Calculated properties

formula & symmetry & method & result \\
\hline
CCaN₂(011̄2) & R3̄m, #166 & r²SCAN & valence band maximum below the vacuum level 4.86 eV \\
Bi₂F₄S & P3̄m1, #164 & r²SCAN+rVV10 & shear modulus 12 GPa; elastic modulus 32 GPa \\